Calculated properties

Task: estimate the r²SCAN result for La3RhPt (space group P2_1/m, monoclinic).
Answer: elastic constant (C46) -2.3 GPa

Q: What does r²SCAN give for VNi6Al (space group P4/mmm, tetragonal)?
A: The elastic constant (C11) is 323 GPa, the elastic constant (C12) is 170 GPa, the elastic constant (C13) is 173 GPa, the elastic constant (C33) is 318 GPa, the elastic constant (C44) is 157 GPa and the elastic constant (C66) is 157 GPa.

Q: What does r²SCAN give for CaAg4P2 (space group Cmmm, orthorhombic)?
A: The elastic constant (C11) is 130 GPa, the elastic constant (C12) is 70.8 GPa, the elastic constant (C13) is 62.5 GPa, the elastic constant (C22) is 122 GPa, the elastic constant (C23) is 66.8 GPa and the elastic constant (C33) is 127 GPa.

Q: What does r²SCAN give for BaSrMg2Si2 (space group P4mm, tetragonal)?
A: The elastic constant (C11) is 90.7 GPa, the elastic constant (C12) is 11.9 GPa, the elastic constant (C13) is 25.8 GPa, the elastic constant (C33) is 57.4 GPa, the elastic constant (C44) is 26.6 GPa and the elastic constant (C66) is 38.3 GPa.

Q: What does r²SCAN give for Ca6ZnGa (space group I4/mmm)?
A: The elastic constant (C11) is 46.2 GPa, the elastic constant (C12) is 13.4 GPa, the elastic constant (C13) is 16.8 GPa, the elastic constant (C33) is 37.5 GPa, the elastic constant (C44) is 20.4 GPa and the elastic constant (C66) is 23.8 GPa.

Task: estimate the r²SCAN+U result for TiTaO4 (space group I4_1md, tetragonal).
Answer: elastic constant (C11) 484 GPa, elastic constant (C12) 36.2 GPa, elastic constant (C13) 157 GPa, elastic constant (C33) 357 GPa, elastic constant (C44) 101 GPa and elastic constant (C66) 45.9 GPa

Q: What does r²SCAN give for LaIrGa2 (space group P2_1/m, monoclinic)?
A: The elastic constant (C11) is 181 GPa, the elastic constant (C12) is 108 GPa, the elastic constant (C13) is 73.9 GPa, the elastic constant (C22) is 104 GPa, the elastic constant (C23) is 61.3 GPa and the elastic constant (C33) is 94.0 GPa.

Q: What does r²SCAN give for YMoMnSi2 (space group I-4m2, tetragonal)?
A: The elastic constant (C11) is 146 GPa, the elastic constant (C12) is 145 GPa, the elastic constant (C13) is 81.4 GPa, the elastic constant (C33) is 246 GPa, the elastic constant (C44) is 86.4 GPa and the elastic constant (C66) is 105 GPa.

Q: What does r²SCAN give for LaNi3PdGa (space group P2/m, monoclinic)?
A: The elastic constant (C11) is 206 GPa, the elastic constant (C12) is 101 GPa, the elastic constant (C13) is 102 GPa, the elastic constant (C22) is 247 GPa, the elastic constant (C23) is 86.8 GPa and the elastic constant (C33) is 194 GPa.

Task: estimate the r²SCAN result for Ti4NbN5 (space group C2/m, monoclinic).
Answer: elastic constant (C44) 173 GPa, elastic constant (C55) 196 GPa, elastic constant (C66) 232 GPa, elastic constant (C15) -18.7 GPa, elastic constant (C25) -37.2 GPa and elastic constant (C35) 53.2 GPa

Task: estimate the r²SCAN result for Hf2P (space group Pnnm).
Answer: elastic constant (C11) 260 GPa, elastic constant (C12) 83.9 GPa, elastic constant (C13) 117 GPa, elastic constant (C22) 265 GPa, elastic constant (C23) 117 GPa and elastic constant (C33) 229 GPa

Task: estimate the r²SCAN result for Bi2InS4F (space group C2/m) (remark: elastically unstable).
Answer: elastic constant (C44) -9.2 GPa, elastic constant (C55) 19.7 GPa, elastic constant (C66) 14.3 GPa, elastic constant (C15) 21.3 GPa, elastic constant (C25) 1.3 GPa and elastic constant (C35) 13.5 GPa